Computed values

trigonal VNpCsI6 [No. 149] was studied in r2SCAN+U, where its formation energy equals -1.28 eV/atom.

Within r2SCAN+rVV10, La2Os2Cl [P63/mmc] is found to have a formation energy of -0.89 eV/atom.

Within r2SCAN+rVV10, triclinic C13H16ClNOS [No. 2] is found to have a formation energy of -0.15 eV/atom.

PbCdF4 [P4/mmm] was studied in r²SCAN, where its formation energy equals -2.50 eV/atom.

Within r²SCAN, tetragonal Y4PSe3 [No. 139] is found to have a formation energy of -2.03 eV/atom.

Ta6AlSi [Pm-3] was studied in r²SCAN, where its formation energy equals -0.23 eV/atom.

monoclinic ZnCuSi2O6 [No. 15] was studied in r²SCAN, where its formation energy equals -2.25 eV/atom.

Within r2SCAN+rVV10, orthorhombic CuLiRb2Cl4 [No. 70] is found to have a formation energy of -1.82 eV/atom.

Within r2SCAN+U, BaEuFe2O5 [P4/mmm] is found to have a formation energy of -2.45 eV/atom.

Within r²SCAN, orthorhombic AgGe2SiP4 [No. 42] is found to have a formation energy of -0.02 eV/atom.

hexagonal Ni3MnZr2 [No. 194] was studied in r²SCAN, where its formation energy equals -0.35 eV/atom.

Within r²SCAN, tetragonal ZnAu2LaGe [No. 119] is found to have a formation energy of -0.62 eV/atom.

orthorhombic CrW [No. 74] was studied in r²SCAN, where its formation energy equals 0.18 eV/atom.

orthorhombic PuMnBa2S5 [No. 36] was studied in r2SCAN+rVV10, where its formation energy equals -1.98 eV/atom.

Within r²SCAN, cubic CoRbCs2H6 [No. 225] is found to have a formation energy of -0.27 eV/atom.

monoclinic Ag2Cu5 [No. 12] was studied in r²SCAN, where its formation energy equals 0.09 eV/atom.